Computed values

a Si vacancy near the interface of SiO2 on Si(001) under 1.5% biaxial tension, 7.6 Å into the Si from interface 1, at a site bonded to 4 Si by HSE06 hybrid DFT (remark: one site in one model; this method missed its lab check) -> transition level above valence band of amorphous SiO2 (0/-1) 4.05 eV, transition level below conduction band of amorphous SiO2 (0/-1) 3.42 eV
Ru monomer on bare TaC(100) by transition-state theory on RPBE with r2SCAN+rVV10's prefactor (remark: the same calculation in r2SCAN+rVV10 missed its lab check on barriers) -> rate per path of hopping in the easiest direction (25 °C) 2.9e+07 s⁻¹, rate per path of hopping in the easiest direction (100 °C) 2e+08 s⁻¹, rate per path of hopping in the easiest direction (250 °C) 1.9e+09 s⁻¹, rate per path of hopping in the easiest direction (400 °C) 6.3e+09 s⁻¹
interstitial oxygen in amorphous indium zinc oxide (In:Zn = 1:2), at a site where it rests at charge 0 as a peroxide ion, with O bonded to In at 2.18 Å, In at 2.23 Å, In at 2.32 Å, and O bonded to Zn at 2.02 Å, Zn at 2.05 Å, Zn at 2.27 Å by HSE06 (relaxed in HSE06) (remark: a learned potential made the glass; not checked against measurements, and a related check on crystals missed; the RPA puts such levels lower in energy; one site in one model; includes a lasting rearrangement of the glass) -> transition level below conduction band (0/-2) 0.58 eV
α-cristobalite SiO₂(101) slab with single (Q3) silanols at a coverage of 4.9 nm⁻², O atom (in Cl3H3HfO4Ta; bonded to H, Ta and Hf) of the adsorbed product of the step Ta-O-H* + HfCl4 → Ta-O-HfCl3* + HCl (earlier: TaCl5 binds at O-H and loses Cl as HCl, then H2O replaces the grafted group's Cl with OH, releasing HCl (four times)), coverage = 0.61/nm2 by r2SCAN on r2SCAN+rVV10 geometries (remark: the product may have lower forms) -> Bader charge of O (ground state) -1.27 e, Bader charge of O (with the core hole, counting its charge) -0.96 e, adsorbate's gain of Bader electrons with the core hole (which overstates the charge transfer) 0.16
adsorbed HCl + adsorbed O → adsorbed OH + adsorbed Cl over Ru(0001) by rev-vdW-DF2 -> Cl-H distance in the transition state (breaking bond) 1.41 Å, H-O distance in the transition state (forming bond) 1.52 Å, magnitude of the transition state's imaginary frequency (rigid slab) 248 cm-1, net Bader charge on the adsorbate in the transition state -0.90 e, zero-point correction to the forward barrier -0.03 eV
theta-Al₂Cu (space group I4/mcm), point defect P_Cu by RPBE (remark: not checked against measurements) -> relaxation volume 3.5 Å³, slope of the formation energy with tensile biaxial strain in the (001) plane 27 meV/%, slope of the formation energy with tensile strain under uniaxial stress along [100] 9 meV/%
reaction SiOC(CH3)(CHC(CH3)(O))* → acac* + Si* on Si-terminated NiSi2(111), acac: acetylacetonate by RPBE//rev-vdW-DF2 (remark: not checked against measurements) -> reaction energy (each species adsorbed separately) -0.09 eV
an isolated pair of neutral Fe and Hf atoms, lowest electronic state found, head-on collision, by centre-of-mass energy by scalar-relativistic Hartree-Fock (remark: not checked against measurements; lacks spin-orbit coupling, which matters here) -> distance of closest approach (at 10 eV) 1.610 Å, distance of closest approach (at 30 eV) 1.304 Å, distance of closest approach (at 100 eV) 1.046 Å
aqueous process that converts HF + Zn(OH)(OGa(OH)₂(H₂O))(H₂O)₂ to GaF(OH)₂(H₂O) + Zn(OH)₂(H₂O)₂, un-ionized molecules at 1 M in pure water, without explicit solvation by LC-ωPBE-D3(BJ)/SMD//B3LYP-D4 (remark: checked against only a few measurements; the continuum hydrates HF too weakly) -> Gibbs energy of reaction at 25 °C 25.2 kJ/mol
bare Si(100), with buckled dimers (p(2×2)), reaction Si3H8 → Si2H5* + SiH3*, 1.18 nm² cell by r2SCAN+rVV10 -> Si-Si distance at the transition state (a bond that the reaction forms, shortest of 3) 2.31 Å, Si-Si distance at the transition state (a bond that the reaction forms, longest of 3) 2.60 Å, Si-H distance at the transition state (a bond that the reaction forms) 1.66 Å, Si-Si distance at the transition state (a bond that the reaction breaks) 2.95 Å, lower bound on the transition state's imaginary frequency 130 cm-1, zero-point correction to the transition-state energy (relative to the separated reactants) -0.01 eV
4H-SiC (space group P6₃mc), point defect O_C, 4H polytype, charge +1, spin 1/2, on the hexagonal site of C, about Cs symmetry, nucleus: Si with 3 C at 1.85 Å, with the most spin by DD-PBE0 on HSE06 geometries (remark: the isotropic part lacks core polarization) -> isotropic ²⁹Si hyperfine coupling a -303 MHz, axial ²⁹Si hyperfine coupling b (A∥ = a + 2b) -59.5 MHz
non-defect Al-O bond near the interface of a-InGaZn₄O₇ covered by a-Al₂O₃, 2.9 Å into the amorphous Al2O3 from interface 1, total charge 0, reaction: Al-O + H2O → Al-OH + H-O by r2SCAN + transition-state theory with a kT/h prefactor (remark: one path at one site in one model; the bonds that change differ from those named; more than one step, with one saddle converged; not checked against measurements) -> log10 of the zero-point-corrected forward rate per second (at 125 °C) -2.4, log10 of the zero-point-corrected forward rate per second (at 400 °C) 4.1, log10 of the zero-point-corrected reverse rate per second (at 125 °C) 2.9, log10 of the zero-point-corrected reverse rate per second (at 400 °C) 7.2
PtSi (space group Pnma), vacancies created by randomly removing Si atoms, Si-site fraction 12%, overall site fraction 6.0/100 by DFT (PBEsol) (remark: the perfect host distorts too; a cell changed shape, which a film might not allow) -> typical distance from Si to the nearest Si 2.79 Å, typical distance from Si to the nearest Pt 2.39 Å, typical distance from Pt to the nearest Pt 2.80 Å
β-Si₃N₄, point defect Taᵢ, charge +3, spin 1, about S6 symmetry, nucleus: Ta with 6 N at 2.34 Å, part of the defect and with the most spin by DD-PBE0 on HSE06 geometries (remark: transition-metal guests' couplings missed their lab check; much of the isotropic part may be the PAW potential's error; the PAW potential made test molecules' isotropic parts too large; the orbital term is left out, and may be large; the isotropic part lacks core polarization) -> isotropic ¹⁸¹Ta hyperfine coupling a -521 MHz
gaseous Ga(OiPr)2, name: diisopropoxogallium by ωB97M-V without VV10//ωB97X-D3(BJ) -> dipole moment 2.18 D
an isolated pair of neutral C and Si atoms, lowest electronic state found, classical scattering by the repulsive part of the potential, Si striking C at rest, by laboratory energy by scalar-relativistic r2SCAN (remark: not checked against measurements) -> nuclear stopping cross section (at 334 eV) 253 eV Å², nuclear stopping cross section (at 1001 eV) 377 eV Å², nuclear stopping cross section (at 3338 eV) 524 eV Å², nuclear stopping cross section (at 10015 eV) 569 eV Å²